Simulation summary

| Compound | Symmetry | System | Theory | Remark | Result |
|---|---|---|---|---|---|
| ordered ZnBr1.75Cl0.25 | #42 | - | rVV10 | - | Γ-point frequency of the computational cell's topmost phonon branch 257.3 cm^-1; energy relative to the composition-weighted average of ZnCl2 and ZnBr2 in their P42/nmc forms 1.804 meV atom⁻¹ |
| MgCd2O3 | P-3m1 | +1.5% biaxial strain in the (0001) plane, other dimensions held | DFT-HSE06 | - | theoretical energy band gap 1.93 eV |
| rhombohedral bismuth iron oxide | #161 | -0.5% [0001] uniaxial strain | DFT-HSE06 | - | theoretical energy band gap 3.50 eV |
| In2Ca2S5 | #164 | - | PET-MAD-S 1.6+D3(BJ) (machine-learned potential) | - | atomic volume 24.9 Å3/atom |
| HgCd2S2Se | #1 | - | r²SCAN+D3(BJ) | - | directionally averaged hole effective mass (harmonic mean) 0.820 m_e; G_Hill 19.43 GPa; VRH Young's modulus 49.43 GPa; Γ-point frequency of the computational cell's topmost phonon branch 325.9 cm^-1; Poisson's ratio (Hill) 0.272; speed of sound (longitudinal, polycrystalline) 2.999 km s⁻¹ |
| ordered Mn2Ga0.5Al0.5 | #65 | (001) in-plane biaxial strain of -3.6%, no out-of-plane cell relaxation | DFT-r2SCAN | without LO-TO splitting | highest phonon wavenumber at q = 0 (without LO–TO splitting) 427 cm^-1 |
| Cd6S2Te3Se | #1 | - | EV93 | - | directionally averaged hole effective mass (harmonic mean) 0.318 m_e |
| W4Nb2TaMo | #12 | - | r²SCAN+SOC | - | E_form -0.07 eV/atom |
| RhFe2Mn | #139 | - | BEEF-vdW | doubtful: it relaxed to a cell whose proportions differ from the given one's by over 8% | net magnetization 2.32 Bohr magnetons per atom |
| VCdAg2S2Te2 | #42 | - | PET-OMat-S (machine-learned potential) | - | frequency of the lowest Γ-point optical mode (negative values denote imaginary frequencies) 38.30 cm^-1 |
| CaThBr6 | C2/m | - | rVV10 | - | E_form -2.13 eV/atom |
| ZnIn2SiN4 | I-42m | on the lattice of ZnIn2GeN4 | DFT-HSE06 | - | theoretical energy band gap 1.89 eV |